Computed values

formula; space group; case; method; remark; result
molybdenum disilicide; I4/mmm, No. 139; -; PBEsol; "not checked against measurements; may not be converged with the cell's size"; "Schottky defect formation energy per formula unit (defects far apart) 7.11 eV; antisite pair formation energy (defects far apart) 8.79 eV; Mo Frenkel pair formation energy (defects far apart) 12.14 eV; Si Frenkel pair formation energy (defects far apart) 7.53 eV"
cubic zinc-blende Al0.67Sc0.33N with 4.17% of the cations substituted by Mg and 4.17% by Si; -; stress-free, one quasi-random Al28Sc16Si2Mg2N48 cell; r2SCAN+rVV10; not checked against measurements; energy relative to the wurtzite phase 96.5 meV per formula unit
gas-phase proton-transfer reaction Al(CH3)3 + CH3SH → Al(CH3S)(CH3)2 + CH4; -; -; ωB97X-D3(BJ); -; "Al-S distance (new bond in the first product) 2.18 Å; Al-S Mayer bond order (new bond in the first product) 1.20; Hirshfeld charge on the Al in the first product 0.52 e; H-C distance (new bond in the second product) 1.10 Å; H-C Mayer bond order (new bond in the second product) 1.00"
adsorbate-free Al(111); -; band of the C-H stretch of CH bonded to two C and Ru (5 modes per cell) at the reacting site after the step RuCp2 → Ru(C5H5)* + C5H5*, 1.1 nm² cell; PBEsol; the product may have lower forms; mean length of the stretching bonds 1.091 Å
amorphous In-Ga-Zn oxide (In:Ga:Zn = 1:4:1); -; O atom (bonded to 2 Ga and 2 Zn at 1.89 to 2.20 Å), defect-free, quenched sample 8; LAK on r2SCAN geometries; "such values missed their lab check; a learned potential made the glass"; quadrupole coupling C_Q of ¹⁷O -1.55 MHz
zincblende AlN with 8.33% of the cations replaced by Ti and 8.33% of the anions by C; -; stress-free, one quasi-random Al44Ti4C4N44 cell; PBEsol; not checked against measurements; lattice constant a 4.408 Å
surface step Ru(acac)2(CO)2* → Ru(CH3C(O)CHC(CH2)O)(acac)(CO)2* + H* on a slab of Ru(0001) carrying 15.7 preadsorbed Zn atoms per nm²; -; 1.59 nm² cell, acac: acetylacetonate; RPBE//rev-vdW-DF2; it binds differently on the clean surface; energy of the transition state less that on the clean surface, both relative to the gas 2.59 eV
Ta2C; P-3m1; Ti migration by the vacancy mechanism, on Ta's site, paired with a vacancy of Ta; PBEsol on r2SCAN geometries; not checked against measurements; solute-vacancy binding energy (positive if they attract) 0.16 eV
non-crystalline Ga-Zn oxide of metal composition Ga:Zn = 1:1; -; "O atom (bonded to 2 Ga and 2 Zn; 3.57 Å from the defect) at an O vacancy with one H 2.5 Å away (charge -1; as H on metal; the missing O was bonded to 1 Ga and 2 Zn; the metals nearest to the vacant site are Ga at 1.6 Å, Zn at 1.7 Å, Zn at 2.2 Å, Ga at 2.9 Å and Ga at 3.3 Å)"; r2SCAN; "not checked against measurements; a learned potential made the glass; metals trap two of the electrons; without the cell's charged background, about 0.2 eV higher per unit of positive charge; with the core hole its sign may differ"; "initial-state O 1s binding-energy shift (relative to its element's mean in the defect-free film) -0.37 eV; initial-state O 1s binding-energy shift (relative to the same atom without the defect) -0.20 eV"
monoclinic hafnium dioxide; P21/c, No. 14; Hf-site Rh (Rh_Hf), charge -2, spin 1/2, about C1 symmetry, nucleus: O with 2 Hf at 1.98 Å and 1 Rh at 2.20 Å, 2.2 Å from the atom with the most spin; HSE06; -; net p spin on the atom (in its PAW sphere) 0.077 electrons
Cu diffusion along the coincidence interface of Ru(0001) with TiN(001); -; matched at 16:11 surface cells, rotated by 4.3°, TiN strained by 3.1% and -0.2%; RPBE; "the same calculation in r2SCAN missed its lab check; an idealized interface"; "activation energy including any defect formation (along [2-1-10]) 3.02 eV; activation energy including any defect formation (along [01-10]) 3.02 eV; activation energy in the easiest direction minus the bulk's -1.41 eV; activation energy in the easiest direction minus the bulk's, plus the segregation energy -2.63 eV"
HZO; Pc, No. 7; vacancy–H complex (V_O–H_i), on the O site with 1 Hf + 2 Zr neighbours at a mean 2.11 Å, net spin 1 μB at charge -2 and 0 μB at charge -3; HSE06 + one-dimensional multiphonon theory; such values missed their lab check badly, and real capture can be far faster; "direct multiphonon capture cross-section at 300 K (electron capture at charge -2) 1.8e-20 cm²; direct multiphonon capture cross-section at 150 K (electron capture at charge -2) 1e-22 cm²; direct multiphonon capture cross-section at 450 K (electron capture at charge -2) 1.8e-19 cm²; direct multiphonon capture coefficient at 300 K (electron capture at charge -2) 1.6e-13 cm³/s; activation energy of the capture cross-section near 300 K (electron capture at charge -2) 0.17 eV"
oxidation of the Si-Si linkage in Si(SiH3)(OH)2-SiH3 (a molecular model of silicon) in aqueous media with Cl2 as the oxidant; -; 3 further explicit waters, etchant at 1 mol/L, one-step oxidation; ωB97M-V/SMD//B3LYP-D4; this method missed its lab check; "gas-phase electronic part of the Gibbs energy barrier at 25 °C 9.1 kJ/mol; continuum solvation part of the Gibbs energy barrier at 25 °C -1.9 kJ/mol; zero-point part of the Gibbs energy barrier at 25 °C 7.1 kJ/mol; thermal enthalpy part of the Gibbs energy barrier at 25 °C -1.0 kJ/mol; entropic (-TΔS) part of the Gibbs energy barrier at 25 °C 55.6 kJ/mol"
baddeleyite (zirconium oxide); -; Ca–N complex (Ca_Zr–N_O), charge +3, on the O site with 3 Zr at 2.05 to 2.16 Å, atom: O with 1 N at 1.26 Å, 1 Ca at 2.30 Å and 1 Zr at 2.31 Å, 1.3 Å from the defect; r2SCAN; -; Bader charge of O (ground state) -0.70 e
reaction Hf(CH3)2Cp2* → Hf(CH2)(CH3)Cp2* + H* on Hf/N-terminated HfN(100); -; -; harmonic transition-state theory on r2SCAN+rVV10//rev-vdW-DF2; "the same calculation in rev-vdW-DF2 missed its lab check on barriers; the barrier may be too low, as DFT didn't follow the whole path"; "log10 of the backward rate constant in s⁻¹ (300 °C, per site at unit coverages) -3.1; log10 of the reaction probability per collision from the gas (300 °C) -2.5"
Ta(NMe2)5 adsorbed on α-cristobalite SiO2(101) with 4.9 F per nm²; -; coverage 0.61 per nm², intact; r2SCAN+rVV10; -; "deformation energy of the surface 0.01 eV; deformation energy of the adsorbate 0.03 eV; interaction energy of the deformed adsorbate and surface -0.72 eV; nonlocal dispersion term of the adsorption energy -0.53 eV"